Calculated properties

Formula & Symmetry & Functional & Result \\
\hline
Li2MnNpCl8 & P2/m & r2SCAN+U & magnitude of ms(Mn) with SOC 4.45 Bohr magnetons; magnitude of ms(Np) with SOC 2.72 Bohr magnetons \\
W2CeTlO8 & No. 15 & r2SCAN+U & magnitude of ms(Ce) with SOC 0.93 Bohr magnetons \\
K4NpO10S2Cl & No. 13 & r2SCAN+U & magnitude of ms(Np) with SOC 1.47 Bohr magnetons; total ms (with SOC) 1.90 μB per formula unit \\
IrGaO4 & No. 14 & DFT-r2SCAN & magnitude of ms(Ir) with SOC 0.38 Bohr magnetons \\
Ce2Pt3ZnSi4 & P-4m2 & DFT-r2SCAN & magnitude of ms(Ce) with SOC 0.83 Bohr magnetons \\
CoPuGeH2 & No. 63 & DFT-r2SCAN & magnitude of ms(Pu) with SOC 4.02 Bohr magnetons; magnitude of ms(Co) with SOC 0.94 Bohr magnetons; total ms (with SOC) 5.77 μB per formula unit \\
La2FeIr2 & Immm & DFT-r2SCAN & magnitude of ms(Fe) with SOC 3.06 Bohr magnetons \\
Np2SrLiO8 & No. 12 & DFT-r2SCAN & magnitude of ms(Np) with SOC 0.38 Bohr magnetons; total ms (with SOC) 0.86 μB per formula unit \\
OsCuTlO5 & No. 15 & r2SCAN+U & magnitude of ms(Cu) with SOC 0.37 Bohr magnetons \\
Co2Rh9Pt & P4/mmm & DFT-r2SCAN & magnitude of ms(Co) with SOC 2.27 Bohr magnetons \\
CrCaCs2I6 & No. 12 & r2SCAN+U+rVV10 & magnitude of ms(Cr) with SOC 3.76 Bohr magnetons \\
CoCs3I5 & No. 62 & r2SCAN+U+rVV10 & magnitude of ms(Co) with SOC 2.58 Bohr magnetons \\
Ta6FeMn2O18 & No. 12 & r2SCAN+U & magnitude of ms(Mn) with SOC 4.20 Bohr magnetons; magnitude of ms(Fe) with SOC 3.48 Bohr magnetons \\
WFeO4Cl & No. 129 & r2SCAN+U+rVV10 & magnitude of ms(Fe) with SOC 3.94 Bohr magnetons \\
BePuO5H & No. 15 & DFT-r2SCAN & magnitude of ms(Pu) with SOC 0.94 Bohr magnetons \\
PtRh2NiFe & No. 11 & DFT-r2SCAN & magnitude of ms(Fe) with SOC 3.28 Bohr magnetons; magnitude of ms(Ni) with SOC 0.89 Bohr magnetons \\